- SnPtS4 (C2/m), sheet, 2 layers: rev-vdW-DF2 E_vac − E_VBM 6.2 eV
- CdZnTe2 (P3m1), (11-20) surface, 6.6 Å film: DFT-PBEsol E_vac − E_VBM 5.5 eV
- InGaZnO4 (R3m), (11-20) surface, 5.0 Å film: DFT-PBE E_vac − E_VBM 5.8 eV
- alpha-germanium monotelluride (11-20) surface (#160), 16.9 Å film: DFT (LDA) E_vac − E_VBM 4.9 eV
- Ga2SeS (P3m1), sheet, 1 layer: RPBE+D3 (remark: doubtful) E_vac − E_VBM 6.1 eV
- ordered HgSe0.8Te0.2 (100) surface (#119), 4.4 Å film: DFT-r2SCAN E_vac − E_VBM 5.4 eV
- stannic oxide (SnO2), thin (001)-oriented layer, about 8 Å thick, with Si for the outermost Sn: DFT-PBEsol E_vac − E_VBM 7.7 eV
- ordered InSe0.5S0.5 (#160), two-dimensional crystal, 4 layers: TPSS (remark: doubtful) E_vac − E_VBM 5.9 eV
- hexagonal gallium(III) phosphide (11-20) surface, 3.8 Å film: rSCAN E_vac − E_VBM 6.1 eV; vs expt.: GaP (F-43m): ionisation energy 5.83 eV (photothreshold)
- zinc-blende Si0.5Ge0.5 (110) surface (#216), 5.9 Å film, hydrogen-capped: DFT-PBEsol E_vac − E_VBM 4.7 eV
- silicon nitride (Si3N4), thin (0001)-oriented layer, about 7 Å thick, with P for the outermost N: revPBE+D3(BJ) E_vac − E_VBM 5.6 eV
- rubidium iron molybdate (RbFeMo2O8) (#164), (10-10) surface, 14.6 Å film: PBEsol+U (remark: doubtful) E_vac − E_VBM 5.2 eV